| compound | symmetry | case | theory | remark | result |
|---|---|---|---|---|---|
| alpha-quartz germanium dioxide | P3121 | fluorine-hydrogen pair (F_O–H_i), charge +1, spin 1/2, about C1 symmetry | DD-PBE0 on HSE06 geometries | this charge is never the stable one | total spin population on the F atoms 0.00 electrons; total spin population on the Ge atoms 0.51 electrons; total spin population on the H atoms 0.01 electrons; total spin population on the O atoms 0.48 electrons |
| ferroelectric orthorhombic hafnium oxide | - | fluorine-zirconium pair (F_O–Zr_Hf), charge 0, spin 1/2, on the O site with 3 Hf at a mean 2.10 Å, about C1 symmetry | DD-PBE0 on HSE06 geometries | the electron may be partly the host's own | total spin population on the F atoms 0.02 electrons; total spin population on the Hf atoms 0.20 electrons; total spin population on the O atoms 0.28 electrons; total spin population on the Zr atoms 0.50 electrons |
| HfZrO4 | Pc | F on O's site next to W on Hf's site, polar orthorhombic phase, Hf and Zr in alternate (001) planes, charge -1, spin 1, on the O site with 2 Hf and 1 Zr at a mean 2.11 Å, about C1 symmetry | r2SCAN on HSE06 geometries | - | total spin population on the F atoms 0.04 electrons; total spin population on the Hf atoms 0.05 electrons; total spin population on the O atoms 0.40 electrons; total spin population on the W atoms 1.51 electrons; total spin population on the Zr atoms -0.01 electrons |
| zircon (ZrSiO4) | - | fluorine-vacancy pair (F_O–V_Zr), charge 0, spin 1/2, about C1 symmetry | DD-PBE0 on HSE06 geometries | this charge is never the stable one | total spin population on the F atoms 0.00 electrons; total spin population on the O atoms 1.01 electrons; total spin population on the Si atoms -0.01 electrons; total spin population on the Zr atoms -0.01 electrons |
| periclase (magnesium oxide) | - | fluorine-hydrogen pair (F_O–H_i), charge +1, spin 1/2, about C3v symmetry | HSE | this charge is never the stable one | total spin population on the F atoms 0.05 electrons; total spin population on the H atoms 0.51 electrons; total spin population on the Mg atoms 0.03 electrons; total spin population on the O atoms 0.41 electrons |
| c-silicon | - | sulfur-fluorine pair (S_Si–F_i), charge 0, spin 1/2, about Cs symmetry | DD-PBE0 on HSE06 geometries | probably depends on the cell's size; sensitive to the k-mesh | total spin population on the F atoms 0.02 electrons; total spin population on the S atoms 0.03 electrons; total spin population on the Si atoms 0.95 electrons |